the second transition state in the aqueous cleavage of the Si-N bond of Si(NHSiH3)(NH2)2-NHSiH3 (a cluster model of silicon nitride) by OH⁻ with N(CH3)4⁺, 3 further explicit waters, etchant at 1 mol/L, its parts already together, associative path; at this point: H transfer by B3LYP-D4/C-PCM => length of the Si–N bond to the leaving group 1.759 angstrom, imaginary frequency magnitude 951 1/cm
cubic AlCo (Pm-3m), (123)[-1-11] shear loading, all other σij = 0 by PBEsol => true shear stress at a shear strain of 1.4% 1.30 GPa, true shear stress at a shear strain of 3.5% 3.02 GPa, true shear stress at a shear strain of 7% 5.43 GPa, true shear stress at a shear strain of 10.5% 7.51 GPa, true shear stress at a shear strain of 14% 9.26 GPa, true shear stress at a shear strain of 17.5% 10.4 GPa
the gas-phase ion-pair formation e⁻ + W(O)Et4 → W(O)Et3⁺ + C2H5⁻ + e⁻ by r2SCAN-D4//ωB97X-D3(BJ) (remark: not checked against measurements) => thermochemical onset at 0 K 8.14 eV
BaF2 (111), reaction Ba(NH3)* + 2 F* → Ba vacancy + BaF2(NH3)(g) at a top Ba atom (originally bonded to 7 F), 1.48 nm² surface cell by RPBE//r2SCAN+rVV10 (remark: not checked against measurements) => energy required for desorption of the etch product 4.01 eV
Ru self-diffusion along the coincidence interface of Ru(0001) with β-Si3N4(0001), domain-matched at 25:3 surface unit cells, 30° twist, Si3N4 carrying strains of 2.6% and 2.6% by PBEsol (remark: the same calculation in r2SCAN missed its lab check; an idealized interface) => Em of the Ru self-interstitial along [2-1-10] 2.37 eV, Em of the Ru self-interstitial along [01-10] 2.37 eV
zinc blende GaP (F-43m), Cr on the Ga site, charge -2, spin 5/2, about Td symmetry, nucleus: P with 4 Ga at 2.35 to 2.37 Å, 5.97 Å from the atom with the most spin, mean of 12 alike by HSE06 (remark: the isotropic part lacks core polarization) => weakest principal phosphorus-31 hyperfine coupling 9.47 MHz, ³¹P hyperfine parameter Ayy (principal value of intermediate magnitude) 9.58 MHz, ³¹P HFC Azz (principal value of largest magnitude) 11.5 MHz
amorphous HfO2 with 6.7 OH groups/nm², Si atom (bonded to C and 3 Cl, and to O of the surface) of intact adsorbed SiMeCl3, surface coverage 0.84 nm⁻² by PBEsol ΔSCF on r2SCAN+rVV10 geometries (remark: its lab check passed, but had no case like this; one small patch, and a learned potential made the glass; at best metastable, as a reacted form is lower; a bond of the surface opens) => BE(Si 2p3/2) relative to E_vac of the surface prior to adsorption (single-line experimental calibration) 107.00 eV
CH3CH2OH adsorbed on Ru(0001) precovered with 2.9 CH2CHCH2 per nm², 1.02 nm² cell by optB88-vdW//rev-vdW-DF2 (remark: the same calculation in rev-vdW-DF2 missed its lab check on clean surfaces) => adsorption energy E_ads (negative = bound) -0.69 eV
SnO2 (amorphous), reaction Sn-O + H2O → Sn-OH + H-O of one molecule with one Sn-O bond, for cleavage of one 2.05 Å bond selected for a low transition-state energy, where the attacked Sn has 5 O neighbors and the departing O has 3 Sn neighbors, with angles of 106° and 126° to the bond at that O by r2SCAN on r2SCAN+rVV10 geometries (remark: the same calculation in r2SCAN+rVV10 missed its lab check on reaction energies; a learned potential made the glass; other bonds change too; the search is unsure in glasses with a metal; the attacked bond doesn't fully break) => reaction energy ΔE referenced to the isolated molecule and the bare glass, negative if favorable -0.64 eV
CaMgSi2O6 (amorphous), reaction Mg-O + NH3 → Mg-NH2 + H-O of one molecule with one Mg-O bond, at one 2.1 Å bond picked for a low transition state, with the attacked Mg bonded to 5 O, and the leaving O to 1 Si, 2 Mg and 1 Ca at angles of 94°, 96° and 163° to the bond by rev-vdW-DF2 on r2SCAN+rVV10 geometries (remark: barely checked against measurements; a learned potential made the glass; other bonds change too; probably about 0.2 eV too low, to judge by coupled cluster on molecules; the search is unsure in glasses with a metal) => transition state energy ETS (referenced to the free gas and pristine glass) 1.03 eV, ETS − E(lowest state of the molecule beside the bond) 1.27 eV
hexagonal La2O3, Al-N pair (Al_La–N_O), net charge -1, at the O lattice position having 4 La atoms 2.37 to 2.45 Å away by r2SCAN (remark: such values missed their lab check) => ΔEB(O 1s) w.r.t. perfect bulk (initial-state approx., 1 atom, 2.2 Å from defect center) 0.05 eV, average change in oxygen 1s binding energy from its perfect-crystal value for 2 atoms 2.4 Å from the defect center (initial-state approximation) -0.07 eV, average change in oxygen 1s binding energy from its perfect-crystal value for 2 atoms 3.4 Å from the defect center (initial-state approximation) -0.43 eV, ΔEB(O 1s) w.r.t. perfect bulk (initial-state approx., 1 atom, 3.5 Å from defect center) -0.07 eV, ΔEB(O 1s) w.r.t. perfect bulk (initial-state approx., 1 atom, 3.6 Å from defect center) -0.07 eV, ΔEB(O 1s) w.r.t. perfect bulk (initial-state approx., 1 atom, 4.1 Å from defect center) -0.08 eV
low quartz (SiO2), Te on the O site, charge +1, spin 1/2, about C1 symmetry, nucleus: O with 2 Si at 1.60 to 1.62 Å, 3.07 Å from the atom with the most spin by HSE06 => ¹⁷O A-tensor eigenvalue of smallest magnitude -2.33 MHz, ¹⁷O principal hyperfine coupling constant (middle by magnitude) -2.61 MHz, largest-magnitude principal value of the ¹⁷O hyperfine tensor -12.4 MHz, core contribution to the ¹⁷O Fermi contact term 2.39 MHz
rhombohedral Bi (R-3m), (10-11) facet, Bi atom 0.59 Å below the outermost atom, on one face of a 18.7 Å A7 slab with a stepped cut, 9.06 × 9.80 Å cell at 62° by r2SCAN (remark: may depend on the slab's thickness) => net Bader charge 0.00 e, nearest-neighbor Bi-Bi distance 3.04 angstrom
amorphous oxide of Ga and Zn in the atomic ratio 1:1, Zn atom (bonded to 4 O; 2.61 Å from the defect) at interstitial H (charge -1; as a hydroxyl; nearest metals Zn at 2.3 Å, Zn at 2.5 Å, Zn at 2.6 Å, Zn at 2.6 Å and Ga at 2.8 Å) by LAK on r2SCAN geometries (remark: such values missed their lab check; a learned potential made the glass; metals trap two of the electrons; the sign means little, as η is near 1) => C_Q(⁶⁷Zn) 26.8 MHz
amorphous oxide with a metal composition of In:Ga:Zn = 5:1:6, H atom (of a hydroxyl; nearest O at 0.996 and 1.68 Å; its O has In at 2.24 Å (which has 6 O), In at 2.28 Å (6 O), In at 2.34 Å (6 O)) at interstitial H (charge +1; as a hydroxyl; nearest metals Zn at 2.4 Å, In at 2.5 Å, In at 2.6 Å, In at 2.7 Å and In at 3.0 Å) by r2SCAN (remark: such values missed their lab check, which had only other elements; a learned potential made the glass; the structure isn't a minimum in HSE06) => C_Q (e²qQ/h) of ²H 0.201 MHz, quadrupolar asymmetry parameter ηQ 0.01
cubic AlOs (Pm-3m), suspended (111)-oriented film, 1.12 nm in thickness,, thickness 13 atomic layers, two Al-terminated surfaces, T = 300 K, I ∥ [1-21] by r2SCAN (remark: not checked against measurements) => ballistic conductance per unit width 11.3 G₀/nm, ballistic conductance per unit area 0.777 ×10¹⁵ S/m², ballistic conductance per unit area normalised by its bulk value 0.569, σ/σ_bulk (same constant τ) 0.300